Within DFT-r2SCAN, interstitial O in amorphous InGaZnO4 (cooled at 3 K/ps) (at a site where it rests at charge 0 as a peroxide ion, with O bonded to Ga at 1.98 Å, In at 2.39 Å, In at 2.48 Å, and O bonded to Zn at 2.09 Å, Zn at 2.12 Å, Ga at 2.13 Å) (remark: a learned potential made the glass; not checked against measurements, and a related check on crystals missed; a single hole may be bound too weakly; one site in one model; includes a lasting rearrangement of the glass) is found to have a charge-state transition level (-1/-2) under the CBM of 0.87 eV and a charge-state transition level (-1/-2) referenced to the VBM of 0.67 eV.